Computed values

[PW91] spinel ZnCr2O4, neutral point defect Va_Zn, 28-atom simulation cell (remark: not the ground state): net spin magnetic moment per cell = 22 μ_B, maximum local spin moment = 2.563 μ_B